According to vdW-DF-C09, SrCaZr$_2$O$_6$ (I-42m, No. 121) (remark: doubtful: it includes the strain energy of another functional's geometry) has an alloy formation enthalpy from the I4/mcm parent compounds SrZrO$_3$ and CaZrO$_3$ of -1.349 meV/atom.